r2SCAN+rVV10 run on Sc4SnSiO4 (space group No. 65) (remark: doubtful: the cell and its end members may not have kept one structure) finished: ΔH_mix relative to Sc2SnO2 (I4/mmm) and Sc2SiO2 (I4/mmm) = 3.949 meV/atom